Task: estimate the r²SCAN+rVV10 result for monoclinic CaY2Te2Se2 (P2/m).
Answer: formation energy -1.97 eV/atom